Calculated properties

Crystal	Space group	Case	Functional	Theoretical energy gap [eV]
Ta3Hf2ZrSb2	Pm, no. 6	-	DFT (PBEsol)	0.00
KNaH2Se2	Pm, no. 6	lattice fixed to that of KNaH2S2	HSE06@PBE	3.36
lead niobate	R3, no. 146	ε_biax = +1% in the (0001) plane	HSE06@PBE	4.49
CSi2O6	C222	-	PBE+U	6.07